Within HSE06 hybrid DFT, the complex formed by a Ge vacancy and O at an interstitial site in Ge (at the measured lattice, charge -1, spin 1/2, about Cs symmetry, nucleus: Ge with 4 Ge at 2.45 to 2.49 Å, 4.3 Å from the atom with the most spin) (remark: probably depends on the cell's size; sensitive to the k-mesh; the isotropic part lacks core polarization) is found to have an isotropic ⁷³Ge hyperfine coupling a of -17.9 MHz and an axial ⁷³Ge hyperfine coupling b (A∥ = a + 2b) of -1.68 MHz.
Within r²SCAN on HSE06 geometries, a germanium–silicon divacancy in zinc-blende Si0.5Ge0.5 (F-43m, #216) (an ordered alloy, charge -3, spin 1/2, about C1 symmetry, nucleus: Ge with 3 Si at 2.43 to 2.45 Å, 3.3 Å from the atom with the most spin) (remark: sensitive to the k-mesh; rough, as it's sensitive to the k-mesh; the isotropic part lacks core polarization) is found to have an isotropic ⁷³Ge hyperfine coupling a of -27.9 MHz and an axial ⁷³Ge hyperfine coupling b (A∥ = a + 2b) of -0.58 MHz.